Calculated properties

When orthorhombic LaFe$_{2}$B$_{6}$ (space group #71) is calculated with r²SCAN, the occupation n_5d per La atom is 2.1, the occupied La 5d band centre relative to E$_{F}$ is -4.34 eV, the occupation n_4f per La atom is 0.3, the occupied La 4f band centre relative to E$_{F}$ is -2.09 eV, the occupation n_3d per Fe atom is 6.7 and the occupied Fe 3d band centre relative to E$_{F}$ is -2.98 eV.

When orthorhombic Ca$_{4}$Pt$_{3}$Au (space group #25) is calculated with r²SCAN, the DOS at E$_{F}$ is 0.27 per eV per atom.